Formula & Space group & Method & Result \\
\hline
aluminum niobium oxide (AlNbO4) & I-4m2 & DFT (PBEsol) & elastic stiffness coefficient c13 128.8 GPa; elastic stiffness coefficient c33 223.2 GPa; elastic stiffness coefficient c44 51.89 GPa; VRH Poisson's ratio 0.338; longitudinal acoustic velocity (polycrystalline average) 7.840 km/s; vt (polycrystal) 3.880 km/s \\
intermetallic Fe2Ni2Tl & R-3m & DFT (PBEsol) & elastic stiffness coefficient c13 118.5 GPa; elastic stiffness coefficient c33 178.7 GPa; elastic stiffness coefficient c44 42.87 GPa; largest local magnetic moment (spin contribution) 2.690 μB; VRH Poisson's ratio 0.405; longitudinal acoustic velocity (polycrystalline average) 4.250 km/s \\
Zn3SeTe2 & P6_3mc & SOGGA & elastic stiffness coefficient c13 31.63 GPa; elastic stiffness coefficient c33 107.1 GPa; elastic stiffness coefficient c44 19.84 GPa; VRH Poisson's ratio 0.309; longitudinal acoustic velocity (polycrystalline average) 3.905 km/s; vt (polycrystal) 2.055 km/s \\
Li2CdSnS4 & I-42m & DFT (PBEsol) & elastic stiffness coefficient c13 32.04 GPa; elastic stiffness coefficient c33 45.39 GPa; elastic stiffness coefficient c44 20.14 GPa; VRH Poisson's ratio 0.326; longitudinal acoustic velocity (polycrystalline average) 4.207 km/s; vt (polycrystal) 2.136 km/s \\
barium lanthanum telluride (BaLaTe2) & R-3m & DFT (PBEsol) & elastic stiffness coefficient c13 37.49 GPa; elastic stiffness coefficient c33 63.41 GPa; elastic stiffness coefficient c44 39.76 GPa; VRH Poisson's ratio 0.282; longitudinal acoustic velocity (polycrystalline average) 3.542 km/s; vt (polycrystal) 1.951 km/s \\
Ga4AlSb5 & I-4 & DFT (PBEsol) & elastic stiffness coefficient c13 37.89 GPa; elastic stiffness coefficient c33 81.46 GPa; elastic stiffness coefficient c44 39.12 GPa; VRH Poisson's ratio 0.253; hardness (Vickers, empirical estimate) 4.669 GPa; longitudinal acoustic velocity (polycrystalline average) 4.202 km/s \\
YCoSi & P4/nmm & DFT (PBEsol) & elastic stiffness coefficient c13 84.75 GPa; elastic stiffness coefficient c33 108.1 GPa; elastic stiffness coefficient c44 63.86 GPa; largest local magnetic moment (spin contribution) 0.037 μB; VRH Poisson's ratio 0.273; longitudinal acoustic velocity (polycrystalline average) 5.481 km/s \\
intermetallic RuIr & P4/mmm & DFT-LDA & elastic stiffness coefficient c13 260.9 GPa; elastic stiffness coefficient c33 642.0 GPa; elastic stiffness coefficient c44 299.4 GPa; VRH Poisson's ratio 0.235; longitudinal acoustic velocity (polycrystalline average) 6.348 km/s; vt (polycrystal) 3.735 km/s \\
intermetallic Ru2CuAl & P4mm & DFT (PBEsol) & elastic stiffness coefficient c13 195.6 GPa; elastic stiffness coefficient c33 240.2 GPa; elastic stiffness coefficient c44 171.3 GPa; free-carrier plasma energy averaged over all directions 3.051 eV; in-plane Drude plasma frequency 3.268 eV; c-axis unscreened plasma energy 2.563 eV \\
CaAlAsO & P6_3mc & DFT (PBEsol) & elastic stiffness coefficient c13 40.92 GPa; elastic stiffness coefficient c33 108.5 GPa; elastic stiffness coefficient c44 41.50 GPa; VRH Poisson's ratio 0.250; longitudinal acoustic velocity (polycrystalline average) 5.997 km/s; vt (polycrystal) 3.461 km/s \\
LuAlCO & R-3m & DFT (PBEsol) & elastic stiffness coefficient c13 105.4 GPa; elastic stiffness coefficient c33 291.5 GPa; elastic stiffness coefficient c44 115.0 GPa; VRH Poisson's ratio 0.223; longitudinal acoustic velocity (polycrystalline average) 6.544 km/s; vt (polycrystal) 3.907 km/s \\
intermetallic NbZn2Ga & P4/mmm & DFT (PBEsol) & elastic stiffness coefficient c13 88.04 GPa; elastic stiffness coefficient c33 239.7 GPa; elastic stiffness coefficient c44 97.13 GPa; VRH Poisson's ratio 0.242; longitudinal acoustic velocity (polycrystalline average) 5.616 km/s; vt (polycrystal) 3.275 km/s \\
LiZn2AlSe4 & I-4 & DFT (PBEsol) & elastic stiffness coefficient c13 42.48 GPa; elastic stiffness coefficient c33 73.22 GPa; elastic stiffness coefficient c44 29.91 GPa; VRH Poisson's ratio 0.310; longitudinal acoustic velocity (polycrystalline average) 4.321 km/s; vt (polycrystal) 2.268 km/s \\
titanium tantalum antimonide (Ti2TaSb) & P4/mmm & DFT (PBEsol) & elastic stiffness coefficient c13 88.78 GPa; elastic stiffness coefficient c33 289.2 GPa; elastic stiffness coefficient c44 86.57 GPa; VRH Poisson's ratio 0.271; longitudinal acoustic velocity (polycrystalline average) 5.205 km/s; vt (polycrystal) 2.916 km/s \\
copper gold gallium sulfide (CuAuGa2S4) & I-4 & DFT (PBEsol) & elastic stiffness coefficient c13 71.69 GPa; elastic stiffness coefficient c33 108.4 GPa; elastic stiffness coefficient c44 28.65 GPa; VRH Poisson's ratio 0.359; longitudinal acoustic velocity (polycrystalline average) 4.602 km/s; vt (polycrystal) 2.158 km/s \\
Pd2AgZn & P4/mmm & HSE03 & elastic stiffness coefficient c13 119.8 GPa; elastic stiffness coefficient c33 146.9 GPa; elastic stiffness coefficient c44 75.13 GPa; VRH Poisson's ratio 0.346; longitudinal acoustic velocity (polycrystalline average) 4.225 km/s; vt (polycrystal) 2.048 km/s \\